Simulation summary

formula & functional & remark & thermodynamic threshold (T = 0 K) [eV] \\
\hline
gas-phase dissociative electron attachment e⁻ + SnMeCl2 → SnCl2⁻ + CH3 & PBE0-D3(BJ)//ωB97X-D3(BJ) & not checked against measurements & -0.62 \\
NH$_2$⁻ + GeH$_2$(NH$_2$) fragmentation channel in DEA to gaseous GeH$_2$(NH$_2$)$_2$ & ωB97M-V//ωB97X-D3(BJ) & not checked against measurements & 2.90 \\